First-principles data

formula & functional & d(Sn-O) to the leaving ligand in the reactant [angstrom] & total Wiberg-Mayer bond order to the dissociating ligand & relaxed bond stiffness (inverse compliance) of the bond being cleaved [N/m] & Bader charge of the leaving ligand in the reactant [e] & ΔE_elec for dissociation into unrelaxed fragments [kJ/mol] \\
\hline
gas-phase reaction SnCl(OH)3 → SnCl(OH)2 + OH & PBE0-D3(BJ) & 1.942 & 0.75 & 341 & -0.61 & 367 \\